Simulation summary

formula, space group, case, functional, remark, result
Rh2AuIn, P4/mmm, "Ga substituting for Au, 12.5% Ga", DFT-r2SCAN, -, electronic density of states near the Fermi level (within about 0.4 eV) 0.761 states/eV per atom
Co5Hf, F-43m, -, DFT (LDA), -, electronic density of states near the Fermi level (within about 0.4 eV) 1.381 states/eV per atom; spin polarisation near the Fermi level -66.85 %; max. atomic spin moment ms 1.641 Bohr magnetons
Au5SiSb, P4/mmm, -, DFT (LDA), doubtful, electronic density of states near the Fermi level (within about 0.4 eV) 0.284 states/eV per atom
YScAgIn, F-43m, "neutral In-on-Ag antisite, 32-atom cell", DFT-HSE06, -, electronic density of states near the Fermi level (within about 0.4 eV) 0.544 states/eV per atom
Zn2Cu2Ca3Sb4, P-3m1, -, rev-vdW-DF2, "doubtful: the average over energy may be far from the value at the Fermi level itself, and can even change the other way", electronic density of states near the Fermi level (within about 0.4 eV) 0.150 states/eV per atom
Al4Cu2Ir, Cmmm, -, vdW-DF3-opt2, -, electronic density of states near the Fermi level (within about 0.4 eV) 0.227 states/eV per atom
GeSi7, R-3m, -, optB88-vdW, -, electronic density of states near the Fermi level (within about 0.4 eV) 0.462 states/eV per atom
Al8Ir2Ti, Immm, "aluminum-site lead (next to 7 Al, 3 Ir and 1 Ti), x_Pb = 6.25%", BEEF-vdW, "doubtful: the average over energy may be far from the value at the Fermi level itself, and can even change the other way", electronic density of states near the Fermi level (within about 0.4 eV) 0.269 states/eV per atom